DFT results

formula, space group, case, method, bulk modulus [GPa]
CoNiCu2, Imm2, -, PET-OMat-S (machine-learned potential), 171
CsRbCaMgSb2, Pm, 2 + 2 superlattice, PET-OMat-S (machine-learned potential), 18
ordered Cs0.5Rb0.5MgSb, P4mm, -, r2SCAN, 20
Ti2Cu5Ni5, Pmma, 2 + 2 superlattice, PBEsol, 186
tetragonal SiS2, I-42d, -, PBEsol, 27
MoNi3Cu2Pd2, Pm, 2 + 2 superlattice, PET-OMat-S (machine-learned potential), 181
ZnCd5SeSTe4, P3m1, 1 + 1 superlattice, PET-OMat-S+D3(BJ) (machine-learned potential), 44
Cu6InSn, P-6m2, 1 + 1 superlattice, SevenNet-0 (machine-learned potential), 108
Sc2Fe2CoAl, C2/m, -, PET-OMat-S (machine-learned potential), 106
ordered BaMo0.5W0.5O4, I-4, 1 + 1 superlattice, PET-OMat-S (machine-learned potential), 54
GeSeS, P21/c, 2 + 2 superlattice, MACE-MPA-0+D3(BJ) (machine-learned potential), 17
ordered Sc3Si0.5Ge0.5S2, Pmmm, 1 + 1 superlattice, SevenNet-0 (machine-learned potential), 83
Ti6AgAu, Pm-3, 1 + 1 superlattice, PET-OMAD-S (machine-learned potential), 127
Co2AlGaGe2, P21/c, 2 + 2 superlattice, PET-OMat-S (machine-learned potential), 115
ordered K0.5Rb0.5GdSeS, Pm, 2 + 2 superlattice, MACE-MPA-0 (machine-learned potential), 34
AlSe, Fm-3m, -, LDA, 73